{"formula": "Sr2Cu3Sn5", "sg": "Ibam", "case": "(121) surface", "xc": "r²SCAN", "work function [eV]": 3.07}
{"formula": "Li5InSn", "sg": "R3m, rhombohedral", "case": "(01-12) surface", "xc": "r²SCAN", "surface energy [J/m²]": 0.69}
{"formula": "Mg8Cd8OTe3Se12", "sg": "C2, monoclinic", "xc": "r²SCAN", "electronic permittivity by r2SCAN": 5.48}
{"formula": "Cu2CdGeTeS3", "sg": "Cm", "case": "(010) surface", "xc": "r²SCAN", "remark": "on (010), next to Cd, Cu and S", "energy of H2's fragments side by side in r2SCAN [eV]": -0.03}
{"formula": "Ba2La4CuPtO10", "sg": "Cmmm, orthorhombic", "xc": "r²SCAN+U", "shear modulus [GPa]": 53, "Young's modulus [GPa]": 140}
{"formula": "Ba2Zn", "sg": "I4/mmm, tetragonal", "xc": "vdW-DF3-opt2", "barrier to sliding [meV/Å²]": 8.50, "barrier to sliding, at the harder gap if there are two [meV/Å²]": 8.50}
{"formula": "In2TeS2", "sg": "Cc, monoclinic", "case": "(110) surface", "xc": "r²SCAN+rVV10", "remark": "may be polar", "surface energy [J/m²]": 0.50}
{"formula": "Ti5CN4", "sg": "R-3m, rhombohedral", "case": "(10-110) surface", "xc": "r²SCAN", "remark": "on (1 0 −1 10), O next to Ti, H to N and Ti", "barrier to splitting adsorbed H2O in r2SCAN [eV]": 0.41, "transition-state energy for splitting H2O in r2SCAN [eV]": -0.195}